Calculated properties

Ni$_3$C [R$\bar{3}$c, No. 167], Be$_{Ni}$ center, substitution level 1/24 by r²SCAN -> energy of substitution 0.14 eV
AgSn [I4/m, No. 87], (100) surface, 10.6-Å-thick slab by GAM -> mean density of states in a window of roughly ±0.2 eV centred on E$_F$ 0.463 states/eV per atom